Simulation summary

In5AlGa2PAs7 [Pm], -4.5% biaxial strain in the (100) plane by r2SCAN meta-GGA => volume 24.4 Å^3/atom
AgBC₄P₄ [P4̄3m] by HSE03 => calculated electronic band gap 3.81 eV
Nb₇Mo [I4/mmm] by GFN1-xTB (tight binding) => minimum optical phonon frequency ω_min at the Γ point (imaginary modes negative) 93.82 cm^-1
NaCoRhF₆ [P312] by rSCAN => largest on-site spin moment 2.684 Bohr magnetons
La2YBiO4Te2 [Amm2], -3% uniaxial strain along [010] by Hartree-Fock => calculated lowest direct bandgap 7.304 eV
Ti₄Ni₅Ga [P4/mmm] by DFT (PBEsol) => calculated electronic band gap 0.00 eV
BaNbS₃ [Pm3̄m], (001) in-plane biaxial strain of +0.5% by r2SCAN+SOC => volume 23.4 Å^3/atom
Na₄ZnP₂ [R3̄m] by r2SCAN+rVV10 (remark: doubtful: it includes the strain energy of another functional's geometry) => formation enthalpy -0.49 eV atom⁻¹
Rh₅MgAl₄ [P4/mmm] by DFT (PBEsol) => density of states within about 0.2 eV of the Fermi energy 0.182 states/eV per atom, G_VRH 110.8 GPa, aggregate Young's modulus Y (VRH) 277.7 GPa, elastic tensor component C11 341.0 GPa, elastic tensor component C12 119.4 GPa, elastic tensor component C13 113.2 GPa
Ta₅AgIn₄ [P4/mmm] by SOGGA => formation enthalpy 0.19 eV atom⁻¹
Mg₂SnSiN₄ [I4̄], (001) in-plane biaxial strain of -1.5% by GW (G0W0@r2SCAN) => calculated lowest direct bandgap 4.046 eV
BaIrSiO₆ [P312] by r2SCAN meta-GGA => density of states within about 0.2 eV of the Fermi energy 0.187 states/eV per atom, electron spin polarization in an energy window around E_F 64.63 %, largest on-site spin moment 1.521 Bohr magnetons